LaAgBiSb (#129); r²SCAN; density: 8.64 g/cm3; cohesive energy (E_coh): 3.64 eV per atom; density of states at the Fermi energy: 0.24 per eV per atom